Computed values

Q: What does r²SCAN+rVV10 give for a surface Hf atom (bonded to 6 O, and to Cl of the adsorbate; 1.5 Å below the adsorbate-free surface's top heavy atom; one of 2 alike) beside reacted WCl6 (split into Cl5W (on Hf and O) and Cl (on Hf)) on hydroxylated monoclinic HfO2(-111) surface (2.3 terminal OH/nm², 2.3 bridging OH/nm²) (coverage 0.76 per nm²) (remark: other products may be lower)?
A: The distance from Hf to its nearest bonded O neighbour is 2.10 Å, the max. Hf-O bond distance is 2.21 Å and the surface–adsorbate Hf–Cl bond length is 2.47 Å.